First-principles data

tetragonal YFe4Si6 (space group I-42m, #121) | r²SCAN | first-neighbor distance r(Fe–Si): 2.19 Å | first-neighbor distance r(Y–Fe): 2.98 Å
tetragonal Sr2NiRuO6 (space group I4/m, #87) | r²SCAN+U | Re ε_r at 633 nm wavelength: 11 | imaginary part of the dielectric function at 633 nm: 3.8
monoclinic Zr6P2N (space group C2/m, #12) | r²SCAN | Zr 4d partial density of states at the Fermi level per eV per Zr atom: 0.71 | P 3p partial density of states at the Fermi level per eV per P atom: 0.058 | N 2p partial density of states at the Fermi level per eV per N atom: 0.062
orthorhombic YRhH3 (space group Cmcm, #63) | r²SCAN | EFG tensor eigenvalue V_zz for Y: -3.40 ×10²¹ V/m² | Y-site field-gradient asymmetry parameter: 0.63 | EFG tensor eigenvalue V_zz for Rh: 4.01 ×10²¹ V/m² | Rh-site field-gradient asymmetry parameter: 0.21